Calculated properties

crystal & symmetry & theory & formation energy per atom [eV per atom] \\
\hline
PrSm$_2$TaO$_7$ & No. 63 & PBE0 & -3.48 \\
Sc2AsS & R-3m & r²SCAN & -1.87 \\
YZr$_{15}$O$_{12}$N$_{13}$ & No. 146 & r²SCAN & -2.65 \\
CuAl2PN4 & Pmn21 & r²SCAN & -1.00 \\